Calculated properties

Calculations on aqueous Y-O scission with H3PO4 as the etching species (YCl2(H2O)-OY(OH)2(H2O) cluster for Y2O3) (3 further explicit waters, etchant at 1 mol/L, an alternative to the lowest path found, a path on which the metal first binds the new group) with LC-ωPBE-D3(BJ)/SMD//B3LYP-D4 (remark: this method missed its lab check; the metal has fewer neighbors than in many solids, so may react far more easily than its film; the metal may hold too few waters; ωB97M-V's barriers on metals are below measured ones; forms with a further bridge, which can be much lower, were left out) yield a Gibbs energy of activation at 25 °C taken as the largest increase from the reactants or any preceding minimum of 48.2 kJ/mol.

With ωB97M-V/SMD//B3LYP-D4, we obtain for aqueous Ge-O scission with H3PO4 as the etching species (Ge(OH)3-OGe(OH)3 cluster for GeO2) (6 further explicit waters, etchant at 1 mol/L, associative path) (remark: this method missed its lab check; B3LYP-D4 and ωB97M-V disagree, so the saddle may be misplaced) a Gibbs energy of activation at 25 °C taken as the largest increase from the reactants or any preceding minimum of 40.5 kJ/mol, a log10 of the reaction rate per bond in 1/s from the Eyring equation at 25 °C with 1 M etchant of 5.7 and a log k2 (Eyring, per bond, k2 in M⁻¹ s⁻¹, 25 °C, infinite dilution) of 5.7.

Calculations on Si(NH2)3–NHBH2 + H2O (aqueous Si–N cleavage assisted by H3PO4, SiBN cluster model) (3 further explicit waters, etchant at 1 mol/L, associative path) with ωB97M-V/SMD//B3LYP-D4 (remark: this method missed its lab check; probably overstates the barrier, as another protonated group would leave first; ωB97M-V's Si-N barriers are far below those from measured etch rates) yield a Gibbs energy of activation at 25 °C taken as the largest increase from the reactants or any preceding minimum on or off the reaction path of 95.8 kJ/mol and a log10 of the reaction rate per bond in 1/s from the Eyring equation at 25 °C with 1 M etchant of -4.0.

Calculations on the aqueous cleavage of the Hf-O bond of Hf(OH)3-OHf(OH)3 (a cluster model of HfO2) by F⁻ (3 further explicit waters, etchant at 1 mol/L, a path on which the metal first binds the new group) with LC-ωPBE-D3(BJ)/SMD//B3LYP-D4 (remark: this method missed its lab check; the metal has fewer neighbors than in many solids, so may react far more easily than its film; the metal may hold too few waters; ωB97M-V's barriers on metals are below measured ones; forms with a further bridge, which can be much lower, were left out) yield a Gibbs energy of activation at 25 °C taken as the largest increase from the reactants or any preceding minimum of 59.5 kJ/mol and a log10 of the reaction rate per bond in 1/s from the Eyring equation at 25 °C with 1 M etchant of 2.4.

Calculations on the GeH2(OH)-GeH3/H2O etch reaction (germanium cluster model, Ge-Ge bond breaking, H3PO4-assisted, aqueous) (3 further explicit waters, etchant at 1 mol/L, direct path with no adduct) with ωB97M-V/C-PCM//B3LYP-D4 (remark: this method missed its lab check; ωB97M-V's barriers for Ge and SiGe are far above those from measured etch rates) yield a Gibbs energy of activation at 25 °C taken as the largest increase from the reactants or any preceding minimum of 164.5 kJ/mol and a log10 of the reaction rate per bond in 1/s from the Eyring equation at 25 °C with 1 M etchant of -16.0.

With LC-ωPBE-D3(BJ)/SMD//B3LYP-D4, we obtain for Ge(SiH3)3–SiH3 + H2O (aqueous Ge–Si cleavage assisted by NH3, SiGe cluster model) (3 further explicit waters, etchant at 1 mol/L, an alternative to the lowest path found, direct path with no adduct) (remark: this method missed its lab check; ωB97M-V's barriers for Ge and SiGe are far above those from measured etch rates) a Gibbs energy of activation at 25 °C taken as the largest increase from the reactants or any preceding minimum of 190.4 kJ/mol.

Calculations on Si-N bond breaking by acid hydrolysis (H3O⁺ in water, Si3N4 cluster model Si(NHSiH3)2(OH)-NHSiH3) (3 further explicit waters, etchant at 1 mol/L, an alternative to the lowest path found, associative path) with LC-ωPBE-D3(BJ)/SMD//B3LYP-D4 (remark: this method missed its lab check; ωB97M-V's Si-N barriers are far below those from measured etch rates) yield a Gibbs energy of activation at 25 °C taken as the largest increase from the reactants or any preceding minimum of 54.1 kJ/mol.

With ωB97M-V/SMD//B3LYP-D4, we obtain for the Si–H bond of SiH(NH2)2–H, a polysilazane or hydrogen-rich nitride cluster model, cleaved by HF2⁻ in water (3 further explicit waters, etchant at 1 mol/L, associative path) (remark: this method missed its lab check; probably overstates the barrier, as another protonated group would leave first) a Gibbs energy of activation at 25 °C taken as the largest increase from the reactants or any preceding minimum of 88.3 kJ/mol, a log10 of the reaction rate per bond in 1/s from the Eyring equation at 25 °C with 1 M etchant of -2.7 and a log k2 (Eyring, per bond, k2 in M⁻¹ s⁻¹, 25 °C, infinite dilution) of 5.3.

With ωB97M-V/SMD//B3LYP-D4, we obtain for Ge-Si bond breaking by HF2⁻(aq) in SiGe modeled as a Ge(OH)F2-SiH3 cluster (3 further explicit waters, etchant at 1 mol/L, associative path) (remark: this method missed its lab check; ωB97M-V's barriers for Ge and SiGe are far above those from measured etch rates) a Gibbs energy of activation at 25 °C taken as the largest increase from the reactants or any preceding minimum on or off the reaction path of 150.3 kJ/mol, a log10 of the reaction rate per bond in 1/s from the Eyring equation at 25 °C with 1 M etchant of -13.5 and a log k2 (Eyring, per bond, k2 in M⁻¹ s⁻¹, 25 °C, infinite dilution) of -13.0.

Calculations on the aqueous cleavage of the Si-O bond of Si(CH3)(OH)2-OSiH3 (a cluster model of a low-k organosilicate) by HF (4 further explicit waters, etchant at 1 mol/L, associative path) with r2SCAN-D4/SMD//B3LYP-D4 (remark: this method missed its lab check) yield a Gibbs energy of activation at 25 °C taken as the largest increase from the reactants or any preceding minimum of 59.4 kJ/mol and a log10 of the reaction rate per bond in 1/s from the Eyring equation at 25 °C with 1 M etchant of 2.4.

Calculations on the rupture of the Si–N linkage upon H2F3⁻ attack on Si(NH2)F2–NHSiH3 (a molecular model of silicon nitride) in aqueous media (3 further explicit waters, etchant at 1 mol/L, an alternative to the lowest path found, associative path) with r2SCAN-D4/SMD//B3LYP-D4 (remark: this method missed its lab check; rough, as a constrained structure stands in for a saddle; ωB97M-V's Si-N barriers are far below those from measured etch rates) yield a Gibbs energy of activation at 25 °C taken as the largest increase from the reactants or any preceding minimum of 46.1 kJ/mol.

Calculations on the aqueous oxidation of the Si-H bond of Si(SiH3)(NH2)(OH)-H (a cluster model of silicon with nitrogen) by HO2⁻ (3 further explicit waters, etchant at 1 mol/L, an alternative to the lowest path found, multistep oxidation) with DLPNO-CCSD(T)/CBS//B3LYP-D4 plus ωB97M-V/SMD solvation (remark: this method missed its lab check; rough, as a constrained structure stands in for a saddle) yield a Gibbs energy of activation at 25 °C taken as the largest increase from the reactants or any preceding minimum of 62.5 kJ/mol.

With ωB97M-V/SMD//B3LYP-D4, we obtain for the attack of water on silicon (modeled by the Si(SiH3)2(OH)-H cluster), aided by H3PO4(aq), with rupture of the Si–H bond (3 further explicit waters, etchant at 1 mol/L, an alternative to the lowest path found, direct path with no adduct) (remark: this method missed its lab check) a Gibbs energy of activation at 25 °C taken as the largest increase from the reactants or any preceding minimum of 110.6 kJ/mol.

With r2SCAN-D4/SMD//B3LYP-D4, we obtain for the rupture of the Si–N linkage of the SiF2-NH moiety in a ring-shaped silicon nitride model cluster, SiF2NH(SiH2NH)3, by HF in water (3 further explicit waters, etchant at 1 mol/L, associative path) (remark: this method missed its lab check; ωB97M-V's Si-N barriers are far below those from measured etch rates) a Gibbs energy of activation at 25 °C taken as the largest increase from the reactants or any preceding minimum of 30.8 kJ/mol and a log10 of the reaction rate per bond in 1/s from the Eyring equation at 25 °C with 1 M etchant of 7.4.

Calculations on the aqueous cleavage of the Si-O bond of SiF-O at a corner of the cube Si8O12, whose other corners bear H (a cluster model of SiO2) by acid hydrolysis with H3O⁺ (3 further explicit waters, etchant at 1 mol/L, associative path) with ωB97M-V/SMD//B3LYP-D4 (remark: this method missed its lab check; probably too high, as the hydronium must stay beside the bond) yield a Gibbs energy of activation at 25 °C taken as the largest increase from the reactants or any preceding minimum of 107.1 kJ/mol, a log10 of the reaction rate per bond in 1/s from the Eyring equation at 25 °C with 1 M etchant of -6.0 and a log k2 (Eyring, per bond, k2 in M⁻¹ s⁻¹, 25 °C, infinite dilution) of -6.0.

Calculations on the aqueous cleavage of the Ga-As bond of Ga(OH)2(H2O)-AsH2 (a cluster model of GaAs) by HF (1 further explicit water, etchant at 1 mol/L, a path on which the metal first binds the new group) with PBE0-D3(BJ)/SMD//B3LYP-D4 (remark: this method missed its lab check; the metal has fewer neighbors than in many solids, so may react far more easily than its film; the metal may hold too few waters; ωB97M-V's barriers on metals are below measured ones) yield a Gibbs energy of activation at 25 °C taken as the largest increase from the reactants or any preceding minimum of 65.2 kJ/mol and a log10 of the reaction rate per bond in 1/s from the Eyring equation at 25 °C with 1 M etchant of 1.4.